AlGa3InP5 in Imm2, no. 44 | GGA-PBEsol | lowest optical phonon at the zone centre (negative if imaginary) 62.37 cm⁻¹
Rh2TiZn in P4/mmm, no. 123 | HSE | lowest optical phonon at the zone centre (negative if imaginary) 140.8 cm⁻¹
Ni2PdSn in P4/mmm, no. 123 | HSE | lowest optical phonon at the zone centre (negative if imaginary) 111.7 cm⁻¹
Pb2SSe in I41/amd, no. 141, under 1 GPa pressure | r²SCAN | lowest optical phonon at the zone centre (negative if imaginary) 14.73 cm⁻¹
RhAuAg4 in Pmmm | r²SCAN | lowest optical phonon at the zone centre (negative if imaginary) 43.11 cm⁻¹
O4Zn2Zr in Fd-3m, no. 227 | GGA-PBEsol | lowest optical phonon at the zone centre (negative if imaginary) 106.6 cm⁻¹ | mean electronic relative permittivity 4.697 | mean lattice thermal conductivity at 300 K 7.183 W/(m K) | mean lattice thermal conductivity at 300 K with a single isotope of each element 7.245 W/(m K) | long-wavelength refractive index (mean over directions) 2.167 | birefringence (extraordinary less ordinary index) 0.000
PSbZn in I212121, no. 24 | GGA-PBEsol | lowest optical phonon at the zone centre (negative if imaginary) 64.52 cm⁻¹
BrCsO4 in F-43m, no. 216, in the unit cell of CsO4Cl | SevenNet-l3i5 (machine-learned potential) | lowest optical phonon at the zone centre (negative if imaginary) -55.15 cm⁻¹
Au6Nb2Ta in R-3m, no. 166, under 6 GPa pressure | r²SCAN | lowest optical phonon at the zone centre (negative if imaginary) 53.62 cm⁻¹
AlNiZn in P42/mmc, no. 131 | HSE | lowest optical phonon at the zone centre (negative if imaginary) 87.52 cm⁻¹
ZrTiAg in I4mm | DFT-LDA | lowest optical phonon at the zone centre (negative if imaginary) 132.4 cm⁻¹
Pd3Se2 in R32, at 5 GPa | GGA-PBEsol | lowest optical phonon at the zone centre (negative if imaginary) 128.2 cm⁻¹
Ga3InP2Sb2 in Amm2, no. 38, in the unit cell of InGa3P2As2 | GGA-PBEsol | lowest optical phonon at the zone centre (negative if imaginary) 17.91 cm⁻¹
kesterite AgCuS4SnZn | GGA-PBEsol | lowest optical phonon at the zone centre (negative if imaginary) 53.70 cm⁻¹
Ag2AlBS4 in I-4, +1.5% biaxial strain in the (001) plane | r²SCAN | lowest optical phonon at the zone centre (negative if imaginary) 36.53 cm⁻¹ | mean electronic relative permittivity 6.039 | long-wavelength refractive index (mean over directions) 2.457 | birefringence (extraordinary less ordinary index) -0.118
CGe3PbSi3 in Pmm2, no. 25 | r²SCAN | lowest optical phonon at the zone centre (negative if imaginary) 80.78 cm⁻¹
FePt5 in Cmmm, no. 65 | GGA-PBEsol | lowest optical phonon at the zone centre (negative if imaginary) 99.07 cm⁻¹
CrNi5 in Cmmm, on the lattice of WNi5 | GGA-PBEsol | lowest optical phonon at the zone centre (negative if imaginary) 166.9 cm⁻¹
K2LiIrH6 in P-3m1 | PBEsol0+SOC | lowest optical phonon at the zone centre (negative if imaginary) 82.18 cm⁻¹
Cu2LaLuO2Te2 in P4mm, no. 99, in the unit cell of LaLuCu2O2Se2 | MACE-MPA-0+D3(BJ) (machine-learned potential) | lowest optical phonon at the zone centre (negative if imaginary) 54.62 cm⁻¹
CoIr7 in Fm-3m, no. 225 | GGA-PBEsol | lowest optical phonon at the zone centre (negative if imaginary) 85.68 cm⁻¹
FeNb2 in I4/mcm, no. 140 | MACE-MPA-0 (machine-learned potential) | lowest optical phonon at the zone centre (negative if imaginary) 98.19 cm⁻¹
I in P2/c, no. 13 | DFT-LDA | lowest optical phonon at the zone centre (negative if imaginary) 36.93 cm⁻¹
Cu2Sb-type AlGeMn, (110)-plane biaxial strain: +1% | GGA-PBEsol | lowest optical phonon at the zone centre (negative if imaginary) 122.9 cm⁻¹